DFT results

Task: estimate the HSE06 result for kappa-phase Zr9Mo4O3.
Answer: bulk modulus B0 173 GPa

Task: estimate the PBEsol result for Al2 Ga3 In1 P6 (Pmm2).
Answer: bulk modulus B0 82 GPa

Q: What does MACE-MPA-0 (machine-learned potential) give for Ag1 S4 Sn2 Y1 (P2/m)?
A: The bulk modulus B0 is 61 GPa.

Task: estimate the PBEsol result for HfTi2C3 (I4/mmm).
Answer: bulk modulus B0 254 GPa

Q: What does PET-MAD-S 1.6 (machine-learned potential) give for Cd2 Po1 S1 (I-42d)?
A: The bulk modulus B0 is 46 GPa.

Task: estimate the PET-OMat-S (machine-learned potential) result for Fe5 Ni2 Pd1 Pt2 (Pmmm).
Answer: bulk modulus B0 156 GPa

Q: What does MACE-MPA-0 (machine-learned potential) give for Cu2 Pd1 Sn4 (R-3m)?
A: The bulk modulus B0 is 68 GPa.

Task: estimate the MACE-MPA-0 (machine-learned potential) result for Co2 Cu3 Pt3 (R3m).
Answer: bulk modulus B0 188 GPa

Task: estimate the PET-OMAD-S+D3(BJ) (machine-learned potential) result for Bi1 S12 Sb7 (Pm).
Answer: bulk modulus B0 47 GPa

Task: estimate the HSE06 result for Ba2 Ni1 O4 (I4/mmm).
Answer: bulk modulus B0 100 GPa

Task: estimate the SevenNet-0 (machine-learned potential) result for Hf1 La1 O14 Y3 Zr3 (R-3m).
Answer: bulk modulus B0 161 GPa

Q: What does PBEsol give for Pd2 Sb1 Sn4 (R-3m)?
A: The bulk modulus B0 is 81 GPa.

Q: What does PBEsol give for CoNiCuAl3 (P4mm)?
A: The bulk modulus B0 is 163 GPa.

Task: estimate the PET-OMAD-S (machine-learned potential) result for MgCd2ZnTe3S (Cm).
Answer: bulk modulus B0 44 GPa

Q: What does PBEsol give for ordered KPbAs0.5Sb0.5 (P3m1)?
A: The bulk modulus B0 is 21 GPa.

Q: What does LDA give for Co1 Fe12 Ni3 (Pm-3m)?
A: The bulk modulus B0 is 215 GPa.

Q: What does r2SCAN give for Fe3 Ge2 (R-3m) (remark: doubtful)?
A: The bulk modulus B0 is 122 GPa.

Q: What does PBEsol give for Ag2 Mg6 Pt1 (P-3m1)?
A: The bulk modulus B0 is 60 GPa.

Task: estimate the PET-MAD-S 1.6 (machine-learned potential) result for Mg6 S4 Se1 Te1 (P1).
Answer: bulk modulus B0 52 GPa

Task: estimate the r2SCAN result for Ge2 Ir1 Ni2 Si1 (P4mm).
Answer: bulk modulus B0 171 GPa

Task: estimate the rVV10 result for Pt3 Se10 Zr2 (C2/m).
Answer: bulk modulus B0 38 GPa

Q: What does PBEsol give for La1 Mg1 Sn1 (P4/nmm)?
A: The bulk modulus B0 is 56 GPa.

Q: What does PBEsol give for Sc2FeRuCo4C2 (I4/mmm)?
A: The bulk modulus B0 is 236 GPa.

Q: What does MACE-MPA-0 (machine-learned potential) give for Pt5 V3 (Amm2)?
A: The bulk modulus B0 is 220 GPa.